PtCu₂(100) slab (I4/mmm, No. 139), 6.9 Å film / r2SCAN meta-GGA / mean distance to the nearest neighbour: 2.477 Å / distance between the film's outermost nuclei: 5.508 Å / shortest distance between two atoms: 2.386 Å
wurtzite ZnO (P63mc), (10-10) surface, 5.7 Å film / GGA-PBE / mean distance to the nearest neighbour: 1.900 Å / distance between the film's outermost nuclei: 3.848 Å / shortest distance between two atoms: 1.878 Å
NbTaC₂(110) slab (P4/mmm, No. 123), 4.5 Å film / GGA-PBE / mean distance to the nearest neighbour: 2.146 Å / distance between the film's outermost nuclei: 2.282 Å / shortest distance between two atoms: 2.132 Å
orthorhombic Cu₂GeSe₃(100) slab, 10.1 Å film / GGA-PBE / mean distance to the nearest neighbour: 2.386 Å / distance between the film's outermost nuclei: 8.668 Å / shortest distance between two atoms: 2.353 Å
zinc-blende GaN(110) slab (F4̄3m, No. 216), 9.5 Å film / r2SCAN meta-GGA / mean distance to the nearest neighbour: 1.902 Å / distance between the film's outermost nuclei: 7.994 Å / shortest distance between two atoms: 1.840 Å
Sc₂InAlN₄(112̄0) slab (P3m1, No. 156), 3.5 Å film / GGA-PBE / mean distance to the nearest neighbour: 1.943 Å / distance between the film's outermost nuclei: 2.166 Å / shortest distance between two atoms: 1.815 Å
Ti4CN (I-4m2), (100) surface, 6.2 Å film / GGA-PBEsol / mean distance to the nearest neighbour: 2.033 Å / distance between the film's outermost nuclei: 4.389 Å / shortest distance between two atoms: 1.976 Å
anti-CdI2-type Ti₂O(112̄0) slab (P3̄m1, No. 164), 7.4 Å film / GGA-PBEsol / mean distance to the nearest neighbour: 2.006 Å / distance between the film's outermost nuclei: 5.736 Å / shortest distance between two atoms: 1.938 Å
BaAg₂Ga(112̄0) slab (R3̄m, No. 166), 4.6 Å film / GGA-PBEsol / mean distance to the nearest neighbour: 2.804 Å / distance between the film's outermost nuclei: 2.349 Å / shortest distance between two atoms: 2.596 Å
Nb2C (Pnma), (100) surface, 21.7 Å film / r2SCAN meta-GGA / mean distance to the nearest neighbour: 2.163 Å / distance between the film's outermost nuclei: 20.51 Å / shortest distance between two atoms: 2.086 Å
CoCu3 (C2/c), (001) surface, 3.5 Å film / GGA-PBEsol / mean distance to the nearest neighbour: 2.363 Å / distance between the film's outermost nuclei: 1.772 Å / shortest distance between two atoms: 2.194 Å
TiO₂, (110) surface slab, about 12 Å thick, with Se for the outermost O / GGA-PBEsol / mean distance to the nearest neighbour: 1.957 Å / height between the outermost atoms: 12.49 Å / distance from a replaced site to the nearest atom of the rest of the film: 2.445 Å